Computed values

- tetragonal ordered In2.5Ga0.5S4 (I-4), uniaxial strain ε = -2% along [110]: HSE calculated band gap 0.00 eV
- monoclinic ordered Hf0.5Ti0.5Se2 (P21): HSE calculated band gap 0.77 eV
- orthorhombic Al5PtWTi (Pmm2): HSE calculated band gap 0.00 eV
- tetragonal SnIn2AgAu2 (P-4m2), (001) biaxial strain, ε∥ = -2.25%, ε⊥ = 0: HSE calculated band gap 0.00 eV
- tetragonal Cu2AuHf3 (P4/mmm): HSE calculated band gap 0.00 eV
- rhombohedral ZnCdMg2S4 (R3m): HSE calculated band gap 2.05 eV
- tetragonal SnZnAg2S4 (I-42m), (001) plane strained biaxially by +1%: GGA-PBEsol (remark: doubtful: the gap is so narrow that the bands may be crossed or inverted) calculated band gap 0.10 eV
- Bi2O2Se (I4/mmm), +2% biaxial strain in the (100) plane: HISS calculated band gap 1.31 eV